Q: What does HISS give for an O vacancy with added 2 H near the interface of amorphous SiO2 on amorphous InGaZnO4 (model 2) (0.5 Å into the amorphous InGaZnO4 from interface 1) (remark: one site in one model; the glass itself may hold the carrier; includes a wider rearrangement of the stack; the same calculation in HSE06 missed its lab check)?
A: The E(+2/0) − EV, with EV of amorphous InGaZnO4 is 3.48 eV.